Computed values

hydroxylated α-cristobalite SiO2(101) (single silanols, 4.9 OH/nm²), band of the Si-O stretch of O bonded to Hf and Si (mixed with the Hf-O stretch of O bonded to Hf and Si; one mode per cell) at the reacting site before the step Hf-O-H* + InMe3 → Hf-O-InMe2* + CH4 (earlier: HfCl4 binds at O-H and loses Cl as HCl, then H2O replaces the grafted group's Cl with OH, releasing HCl (three times)), cell area 1.6 nm² by rev-vdW-DF2 (remark: not checked against measurements) → infrared intensity per cell for polarization perpendicular to the surface 360 km/mol